Task: estimate the r2SCAN+rVV10 result for hexagonal Na₂Cu₂SeS (P6̄m2, no. 187).
Answer: formation energy -0.7 eV/atom

Q: What does r2SCAN give for tetragonal Rb₂AuAl₅Sb₆ (P4̄m2, no. 115)?
A: The formation energy is -0.3 eV/atom.

Task: estimate the r2SCAN+rVV10 result for orthorhombic Rb₂Te₂ (Pbam, no. 55).
Answer: formation energy -1.0 eV/atom

Task: estimate the r2SCAN+rVV10 result for tetragonal LiSrCa₄BiS₂F₁₀ (I4mm, no. 107).
Answer: formation energy -3.6 eV/atom

Q: What does r2SCAN give for BaReOs3Si4 (Cm)?
A: The formation energy is -0.4 eV/atom.

Q: What does r2SCAN+rVV10 give for CaCd3O4 (Pm-3m)?
A: The formation energy is -1.8 eV/atom.

Q: What does r2SCAN give for RbKAl2O4 (Pbca)?
A: The formation energy is -2.8 eV/atom.

Task: estimate the r2SCAN result for orthorhombic CaTiO₃ (calcium titanate) (Pca2₁, no. 29).
Answer: formation energy -3.5 eV/atom
As measured, CaTiO3 (α) has a formation enthalpy of -1658.5 kJ/mol (298 K).

Task: estimate the r2SCAN result for monoclinic YbLu₃AlSiO₉ (P2₁/c, no. 14).
Answer: formation energy -3.6 eV/atom

Q: What does r2SCAN+rVV10 give for hexagonal W₂Se₃S (P6₃/mmc, no. 194)?
A: The formation energy is -0.7 eV/atom.

Q: What does r2SCAN give for sulvanite-type copper vanadium selenide?
A: The formation energy is -0.6 eV/atom.

Q: What does r2SCAN+U give for cubic CaMn₃O₄ (Pm3̄m, no. 221)?
A: The formation energy is -2.3 eV/atom.

Task: estimate the r2SCAN+rVV10 result for triclinic CuNOF₄ (P1̄, no. 2).
Answer: formation energy -1.2 eV/atom

Task: estimate the r2SCAN result for orthorhombic Cr₃BN (Cmcm, no. 63).
Answer: formation energy -0.4 eV/atom

Q: What does r2SCAN+U give for Mg9HfV3O14 (Pm)?
A: The formation energy is -2.9 eV/atom.

Task: estimate the r2SCAN+rVV10 result for monoclinic CsHgSb (C2/m, no. 12).
Answer: formation energy -0.4 eV/atom

Task: estimate the r2SCAN result for monoclinic Ca₂Pb₃O₈ (C2/m, no. 12).
Answer: formation energy -1.6 eV/atom

Q: What does r2SCAN give for Zr3S4 (I4132)?
A: The formation energy is -1.8 eV/atom.

Q: What does r2SCAN give for MgGeTeO6 (P312)?
A: The formation energy is -1.8 eV/atom.

Q: What does r2SCAN give for monoclinic Au₃Cd₂In (P2/c, no. 13)?
A: The formation energy is -0.2 eV/atom.

Task: estimate the r2SCAN+rVV10 result for Li2H (Pbcn).
Answer: formation energy -0.2 eV/atom

Task: estimate the r2SCAN result for Zn(NH2)F (I4mm).
Answer: formation energy -1.0 eV/atom

Q: What does r2SCAN give for triclinic BaMo₄O₈ (P1̄, no. 2)?
A: The formation energy is -2.3 eV/atom.

Q: What does r2SCAN give for orthorhombic MnPd₂ (Pnma, no. 62)?
A: The formation energy is -0.5 eV/atom.